First-principles data

Task: estimate the r2SCAN meta-GGA result for NiAg2Cu4 (space group Cm, No. 8).
Answer: density of states within about 0.4 eV of the Fermi level 0.423 states/eV per atom

Task: estimate the GFN1-xTB (tight binding) result for neutral interstitial Ge in SnGe5Si8 (space group R3m, No. 160) (42-atom cell).
Answer: density of states within about 0.4 eV of the Fermi level 0.199 states/eV per atom

Task: estimate the HSE06 hybrid DFT result for a neutral Zn vacancy (site 2 of 4) in SrCa3Zn8 (space group P3m1) (36-atom cell).
Answer: density of states within about 0.4 eV of the Fermi level 0.406 states/eV per atom

Q: What does r2SCAN meta-GGA give for LiRhF6 (space group R-3, No. 148)?
A: The density of states within about 0.4 eV of the Fermi level is 0.437 states/eV per atom, the spin polarisation near the Fermi level is -99.46 % and the largest spin moment on one atom is 1.204 μB.

Task: estimate the r2SCAN meta-GGA result for a neutral Sb vacancy defect in La5Ge2Sb (space group Fmmm, No. 69) (32-atom cell).
Answer: density of states within about 0.4 eV of the Fermi level 1.041 states/eV per atom

Q: What does rev-vdW-DF2 give for a Ge-on-In substitution (site 3 of 5) in In5Ga2As2Sb5 (space group Cm, No. 8) (1 in 15)?
A: The density of states within about 0.4 eV of the Fermi level is 0.116 states/eV per atom.

Q: What does HISS+SOC give for Ti2AlN MAX phase?
A: The density of states within about 0.4 eV of the Fermi level is 0.316 states/eV per atom.

Q: What does HSE06 hybrid DFT give for LaZnAl (space group Pnma, No. 62)?
A: The density of states within about 0.4 eV of the Fermi level is 0.405 states/eV per atom.

Task: estimate the DFT (PBEsol) result for an Ag-on-Bi substitution (9-fold site) in Sr2Bi3 (space group C2/m, No. 12) (1 in 15).
Answer: density of states within about 0.4 eV of the Fermi level 0.302 states/eV per atom

Q: What does DFT (PBEsol) give for a Hf-on-Nb substitution (14-fold site) in Nb3N (space group Pnma, No. 62) (1 in 24)?
A: The density of states within about 0.4 eV of the Fermi level is 0.549 states/eV per atom.

Q: What does DFT (PBEsol) give for a Ti-on-W substitution in WGe2 (space group I4/mmm, No. 139) (1 in 9)?
A: The density of states within about 0.4 eV of the Fermi level is 0.304 states/eV per atom.

Q: What does DFT-LDA give for Pt (space group Fm-3m)?
A: The density of states within about 0.4 eV of the Fermi level is 1.540 states/eV per atom.

Task: estimate the BEEF-vdW result for In substituting for Zn (8-fold site) in Ca2Zn3Ga4Sn (space group C222) (1 in 9).
Answer: density of states within about 0.4 eV of the Fermi level 0.270 states/eV per atom

Task: estimate the r2SCAN meta-GGA result for a neutral Al vacancy defect (site 3 of 4) in BaCa3Al8 (space group R3m, No. 160) (48-atom cell).
Answer: density of states within about 0.4 eV of the Fermi level 0.472 states/eV per atom

Q: What does TM give for a neutral Mo-on-Pd antisite in MoPd4 (space group I4/m) (30-atom cell)?
A: The density of states within about 0.4 eV of the Fermi level is 0.825 states/eV per atom.

Q: What does DFT (PBEsol) give for a neutral Zn-on-Sc antisite in Ca3Sc3ZnS8 (space group R-3m, No. 166) (60-atom cell) (remark: doubtful)?
A: The density of states within about 0.4 eV of the Fermi level is 0.221 states/eV per atom.